DFT results

1. Mg3Pt4Zn [P4/mmm, tetragonal]: r²SCAN, from the Fermi surface average plasma frequency ωp 6.64 eV
2. Sc2FeRh5B2 [P4/mbm, tetragonal]: r²SCAN, from the Fermi surface average plasma frequency ωp 2.55 eV
3. NbSiSe [P4/nmm, tetragonal]: r²SCAN+rVV10, from the Fermi surface average plasma frequency ωp 3.81 eV
4. NbIn7S2 [P-6m2, hexagonal]: r²SCAN, from the Fermi surface average plasma frequency ωp 5.95 eV
5. La2O2Cl [P4/nmm, tetragonal]: r²SCAN+rVV10, from the Fermi surface average plasma frequency ωp 1.62 eV
6. Sn [Ia-3, cubic]: r²SCAN, from the Fermi surface average plasma frequency ωp 2.08 eV
7. Th3SiAs2 [P4/nmm, tetragonal]: r²SCAN, from the Fermi surface average plasma frequency ωp 3.76 eV
8. SnNb3S6 [P6322, hexagonal]: r²SCAN, from the Fermi surface average plasma frequency ωp 2.25 eV
9. TiTaRe [I4mm]: r²SCAN, from the Fermi surface average plasma frequency ωp 5.09 eV
10. NiGeTe [Pca21, orthorhombic]: r²SCAN, from the Fermi surface average plasma frequency ωp 1.71 eV
11. Hf2TeS3 [P3m1, trigonal]: r²SCAN, from the Fermi surface average plasma frequency ωp 1.92 eV